First-principles data

crystal  system  theory  distance between the Al and O atoms that become bonded in the reaction [Å]  Mayer bond index of the Al-O bond that the reaction creates
transition state of the gas-phase ligand exchange Co(acac)2 + AlH(CH3)2 → CoH(acac) + Al(acac)(CH3)2  quartet path, step 1 of 2; acac: acetylacetonate  ωB97X-D3(BJ)  1.94  0.39